First-principles data

When Ba2SeTe (R3m, #160) is calculated with PBEsol, the V/N is 38.5 Å^3/atom.
When PdZr6Si2 (P-62m, #189) is calculated with PBEsol, the V/N is 19.4 Å^3/atom.